First-principles data

PBEsol run on TaN (space group #186) finished: density ρ = 12.67 g/cm3, mean distance to the closest neighbouring atom = 1.965 angstrom, length of lattice vector a = 3.122 angstrom, c-axis lattice parameter = 6.053 angstrom, average distance from the Ta site to its 4 nearest neighbors = 2.060 angstrom [experiment: TaN (phase not stated): density = 13.7 g/cm³ (bulk)]
LDA run on MoAg (space group Cmmm), +2% uniaxial strain along [001] finished: mean atomic volume = 16 Å³ per atom